Calculated properties

According to DFT-PBEsol, monoclinic Ta₂Nb₃WC₄ (space group Pm) has a longitudinal sound speed in the polycrystalline material of 6.374 km/s, a polycrystalline transverse sound velocity of 3.502 km/s and a Debye temperature (elastic) of 502.2 K. According to MACE-MPA-0 (machine-learned potential), cubic MnIrTe (space group F4̄3m) has a longitudinal sound speed in the polycrystalline material of 3.954 km/s, a polycrystalline transverse sound velocity of 1.762 km/s and a Debye temperature (elastic) of 220.9 K. According to PET-OMAD-S (machine-learned potential), cubic LaNiSb (space group F4̄3m) has a longitudinal sound speed in the polycrystalline material of 4.133 km/s, a polycrystalline transverse sound velocity of 2.152 km/s and a Debye temperature (elastic) of 251.2 K. According to DFT-PBEsol, triclinic GePb₂Si₂C₄Sn (space group P1) has a longitudinal sound speed in the polycrystalline material of 5.534 km/s, a polycrystalline transverse sound velocity of 3.266 km/s and a Debye temperature (elastic) of 427.2 K. According to DFT-HSE06, Si6SnC2Ge3 (space group Fmm2) has a longitudinal sound speed in the polycrystalline material of 6.766 km/s, a polycrystalline transverse sound velocity of 3.929 km/s and a Debye temperature (elastic) of 490.4 K. According to DFT-PBEsol, monoclinic BaSrAu₂Si₄P₆ (space group Pm) has a longitudinal sound speed in the polycrystalline material of 3.813 km/s, a polycrystalline transverse sound velocity of 2.088 km/s and a Debye temperature (elastic) of 247.6 K. At the PET-MAD-S 1.6 (machine-learned potential) level, Zn2Si (space group Fm-3m) shows a longitudinal sound speed in the polycrystalline material of 4.529 km/s, a polycrystalline transverse sound velocity of 2.207 km/s and a Debye temperature (elastic) of 287.8 K. According to DFT-PBEsol, monoclinic Ba₇SrSi₁₆ (space group Pm) has a longitudinal sound speed in the polycrystalline material of 4.145 km/s, a polycrystalline transverse sound velocity of 2.416 km/s and a Debye temperature (elastic) of 265.1 K. According to DFT-PBEsol, cubic inverse perovskite Sr₃SiO has a longitudinal sound speed in the polycrystalline material of 5.104 km/s, a polycrystalline transverse sound velocity of 3.159 km/s and a Debye temperature (elastic) of 355.8 K. According to MACE-MPA-0 (machine-learned potential), NiMnCr4Se8 (space group F-43m) has a longitudinal sound speed in the polycrystalline material of 4.414 km/s, a polycrystalline transverse sound velocity of 2.186 km/s and a Debye temperature (elastic) of 267.0 K. At the DFT-PBEsol level, orthorhombic AuSnSb (space group Pmn2₁) shows a longitudinal sound speed in the polycrystalline material of 3.415 km/s, a polycrystalline transverse sound velocity of 1.590 km/s and a Debye temperature (elastic) of 181.6 K. At the DFT-PBEsol level, monoclinic Al₂Ga₃P₃Se₃ (space group Pm) shows a longitudinal sound speed in the polycrystalline material of 4.954 km/s, a polycrystalline transverse sound velocity of 2.816 km/s and a Debye temperature (elastic) of 332.2 K.